r2SCAN meta-GGA run on CeIn2 (Imma) finished: principal component of the electric field gradient at the indium site = 7.55 ×10²¹ V/m², asymmetry parameter of the electric field gradient at In = 0.27, In quadrupolar coupling magnitude = 141 MHz, position of the highest-frequency peak in the indium NQR spectrum = 23.4 MHz
r2SCAN meta-GGA run on YMg2Ru (No. 63) finished: electronic DOS at the Fermi energy = 0.59 per eV per atom
r2SCAN+U+rVV10 run on RbTl2MoBr6 (No. 14) finished: E_f = -1.13 eV per atom
r2SCAN meta-GGA run on Sc2Ge5 (Pmmn) finished: nearest-neighbour Ge–Ge distance = 2.49 Å, Sc–Ge nearest-neighbor distance = 2.80 Å